low-density a-InGaZnO4 (ρ = 5.24 g/cm³), In atom (bonded to 5 O at 2.06 to 2.23 Å), defect-free, quenched sample 1
functional: r2SCAN with semicore states
remark: such values missed their lab check, which had only other elements; a learned potential made the glass
¹¹⁵In quadrupolar coupling constant C_Q: 232 MHz

amorphous In-Ga-Zn oxide (In:Ga:Zn = 10:1:1), In atom (bonded to 6 O; 2.82 Å from the defect) at interstitial H (charge -1; as a hydroxyl; nearest metals In at 2.6 Å, Ga at 2.6 Å, Ga at 2.8 Å, In at 2.8 Å and In at 3.1 Å)
functional: r2SCAN meta-GGA
remark: such values missed their lab check, which had only other elements; a learned potential made the glass; it may ionize in a larger cell; metals trap two of the electrons, and in HSE06 such forms are almost never as stable as charge +1; includes a lasting rearrangement of the glass
¹¹⁵In quadrupolar coupling constant C_Q: 188 MHz
electric-field-gradient (EFG) asymmetry η: 0.41

amorphous oxide with a metal composition of In:Ga:Zn = 3:2:1, In atom (bonded to 6 O at 2.03 to 2.61 Å), defect-free, quenched sample 1
functional: HSE06 on r2SCAN geometries
remark: such values missed their lab check, which had only other elements; a learned potential made the glass
¹¹⁵In quadrupolar coupling constant C_Q: -371 MHz

amorphous oxide with a metal composition of In:Ga:Zn = 1:3:2, In atom (bonded to 5 O at 2.03 to 2.25 Å), defect-free, quenched sample 5
functional: r2SCAN with semicore states
remark: such values missed their lab check, which had only other elements; a learned potential made the glass
¹¹⁵In quadrupolar coupling constant C_Q: -191 MHz

amorphous In-Ga-Zn oxide (In:Ga:Zn = 1:1:4), In atom (bonded to 5 O; to 6 O without the defect; 3.58 Å from the defect) at an O vacancy holding one H (charge +1; as H on metal; the missing O was bonded to 4 Zn; nearest metals Zn at 2.0 Å, Zn at 2.0 Å, Zn at 2.0 Å, Zn at 3.0 Å and Zn at 3.4 Å)
functional: LAK on r2SCAN geometries
remark: such values missed their lab check, which had only other elements; a learned potential made the glass
¹¹⁵In quadrupolar coupling constant C_Q: -187 MHz

amorphous oxide with a metal composition of In:Ga:Zn = 2:1:1, In atom (bonded to 5 O at 2.13 to 2.22 Å), defect-free, quenched sample 7
functional: HSE06 on r2SCAN geometries
remark: such values missed their lab check, which had only other elements; a learned potential made the glass
¹¹⁵In quadrupolar coupling constant C_Q: 285 MHz

amorphous oxide with a metal composition of In:Ga:Zn = 4:1:1, In atom (bonded to 5 O at 2.07 to 2.17 Å), defect-free, quenched sample 4
functional: r2SCAN meta-GGA
remark: such values missed their lab check, which had only other elements; a learned potential made the glass
¹¹⁵In quadrupolar coupling constant C_Q: -202 MHz
electric-field-gradient (EFG) asymmetry η: 0.53

amorphous oxide with a metal composition of In:Ga:Zn = 3:1:2, In atom (with a share of the trapped electrons; neighbours O at 2.12, 2.15, 2.27 and 2.39 Å; nearest metal In at 2.96 Å; 1.67 Å from the defect) at an O vacancy (charge 0; the missing O was bonded to 2 In and 1 Ga; nearest metals In at 1.7 Å, In at 1.9 Å, Ga at 2.3 Å, In at 3.3 Å and In at 3.7 Å)
functional: HSE06 on r2SCAN geometries
remark: such values missed their lab check, which had only other elements; a learned potential made the glass; it may ionize in a larger cell
¹¹⁵In quadrupolar coupling constant C_Q: 284 MHz
electric-field-gradient (EFG) asymmetry η: 0.42

amorphous In-Ga-Zn oxide (In:Ga:Zn = 4:2:3), In atom (bonded to 4 O; to 5 O without the defect; 2.57 Å from the defect) at an O vacancy (charge +2; the missing O was bonded to 4 In; nearest metals In at 2.3 Å, In at 2.3 Å, In at 2.6 Å, In at 2.6 Å and In at 3.3 Å)
functional: LAK on r2SCAN geometries
remark: such values missed their lab check, which had only other elements; a learned potential made the glass; the sign means little, as η is near 1
¹¹⁵In quadrupolar coupling constant C_Q: 184 MHz

amorphous In-Ga mixed oxide with a molar In-to-Ga ratio of 2:1, In atom (bonded to 5 O at 2.08 to 2.21 Å), defect-free, quenched sample 1
functional: HSE06 on r2SCAN geometries
remark: such values missed their lab check, which had only other elements; a learned potential made the glass
¹¹⁵In quadrupolar coupling constant C_Q: 241 MHz

amorphous In-Ga-Zn oxide (In:Ga:Zn = 5:1:6), In atom (with a share of the trapped electrons; neighbours O at 2.18, 2.22, 2.24 and 2.34 Å; nearest metal Zn at 2.73 Å; 2.71 Å from the defect) at interstitial H (charge -1; as a hydroxyl; nearest metals Zn at 2.3 Å, Zn at 2.4 Å, In at 2.7 Å, In at 2.7 Å and In at 3.1 Å)
functional: HSE06 on r2SCAN geometries
remark: such values missed their lab check, which had only other elements; a learned potential made the glass; metals trap two of the electrons, and in HSE06 such forms are almost never as stable as charge +1; includes a lasting rearrangement of the glass; the sign means little, as η is near 1
¹¹⁵In quadrupolar coupling constant C_Q: 331 MHz
electric-field-gradient (EFG) asymmetry η: 0.96

amorphous oxide with a metal composition of In:Ga:Zn = 2:2:1, In atom (bonded to 6 O; 2.82 Å from the defect) at interstitial H (charge -1; as a hydroxyl; nearest metals Zn at 2.5 Å, Ga at 2.5 Å, In at 2.8 Å, Zn at 2.8 Å and In at 3.0 Å)
functional: HSE06 on r2SCAN geometries
remark: such values missed their lab check, which had only other elements; a learned potential made the glass; metals trap two of the electrons, and in HSE06 such forms are almost never as stable as charge +1
¹¹⁵In quadrupolar coupling constant C_Q: 209 MHz

amorphous In2O3, In atom (bonded to 5 O at 2.06 to 2.25 Å), defect-free, quenched sample 4
functional: r2SCAN with semicore states
remark: such values missed their lab check, which had only other elements; a learned potential made the glass
¹¹⁵In quadrupolar coupling constant C_Q: 281 MHz

amorphous In-Zn mixed oxide with a molar In-to-Zn ratio of 5:1, In atom (bonded to 6 O; to 5 O without the defect; 2.63 Å from the defect) at interstitial H (charge -1; as a hydroxyl; nearest metals In at 2.4 Å, In at 2.6 Å, In at 2.6 Å, In at 2.9 Å and In at 3.0 Å)
functional: HSE06 on r2SCAN geometries
remark: such values missed their lab check, which had only other elements; a learned potential made the glass; it may ionize in a larger cell; metals trap two of the electrons, and in HSE06 such forms are almost never as stable as charge +1; includes a lasting rearrangement of the glass
¹¹⁵In quadrupolar coupling constant C_Q: 111 MHz

amorphous oxide with a metal composition of In:Ga:Zn = 2:3:1, In atom (bonded to 5 O; 3.79 Å from the defect) at an O vacancy (charge 0; the missing O was bonded to 1 In and 2 Ga; nearest metals Ga at 1.4 Å, Ga at 1.7 Å, In at 2.3 Å, Ga at 3.5 Å and Zn at 3.6 Å)
functional: LAK on r2SCAN geometries
remark: such values missed their lab check, which had only other elements; a learned potential made the glass
¹¹⁵In quadrupolar coupling constant C_Q: -93 MHz

amorphous oxide with a metal composition of In:Ga:Zn = 1:1:2, In atom (bonded to 6 O at 2.06 to 2.29 Å), defect-free, quenched sample 4
functional: HSE06 on r2SCAN geometries
remark: such values missed their lab check, which had only other elements; a learned potential made the glass
¹¹⁵In quadrupolar coupling constant C_Q: 171 MHz